Cs3RbSe6 [Cm] was studied in PBEsol, where its volume equals 35.2 Å^3/atom.

Within PBEsol, TiWN2 [P-6m2, no. 187] is found to have a volume of 9.8 Å^3/atom.

ordered ZnSe0.5S0.5 [P-4m2, no. 115] was studied in PBEsol, where its volume equals 20.7 Å^3/atom.

TiTaC2 [P4/mmm] was studied in PET-MAD-S 1.6 (machine-learned potential), where its volume equals 10.7 Å^3/atom.